Computed values

Compound & Space group & Method & Magnetic moment [Bohr magnetons per atom] \\
\hline
ordered AlSb$_{0.5}$P$_{0.5}$ & I$\bar{4}$2d & r²SCANh & 0.00 \\
PtAu$_{3}$ & R$\bar{3}$m & r2SCAN & 0.00 \\